{"compound": "AuNi2Sn3", "space_group": "P63/mmc", "method": "SevenNet-0 (machine-learned potential)", "bulk modulus B [GPa]": 95}